Computed values

* FeB-type HfSi (Pnma), pressurized to 7.5 GPa: PET-OMAD-S (machine-learned potential) (remark: without LO-TO splitting) highest-frequency Γ mode without LO–TO splitting 435 cm⁻¹